{"compound": "ZrPH", "space_group": "P-6m2", "method": "GGA-PBE", "ΔHf [eV per atom]": -1.06}
{"compound": "Y2PI2", "space_group": "R-3m", "method": "isotropic Eliashberg theory in PBEsol", "superconducting transition temperature from isotropic Eliashberg theory [K]": 0.0}
{"compound": "WGa2Ge", "space_group": "P42/mnm", "method": "GGA-PBE", "current spin polarization (I_maj − I_min)/(I_maj + I_min) [%]": 0.0}
{"compound": "IrSi3As3", "space_group": "Cm", "method": "r2SCAN+rVV10", "frequency of the softest optical mode at the Brillouin-zone center [cm^-1]": 150, "maximum phonon frequency ω_max at Γ (with NAC) [cm^-1]": 484}
{"compound": "Na2RhH3", "space_group": "Immm", "method": "r²SCAN", "crystal density [g cm⁻³]": 3.64, "energy above the lowest-energy combination of other phases [meV/atom]": 51, "cohesive energy of the solid [eV per atom]": 2.73, "DOS at EF [per eV per atom]": 0.13}
{"compound": "Cd2Ni", "space_group": "P4/mmm", "method": "r²SCAN", "net magnetic moment μ [μB per atom]": 0.00}
{"compound": "Mn3Ni2Li10O15", "space_group": "C2/m", "method": "r2SCAN+U", "calculated energy band gap [eV]": 1.85}
{"compound": "AgTlSe", "space_group": "Pnma", "method": "HSE06", "calculated minimum direct band gap [eV]": 1.21}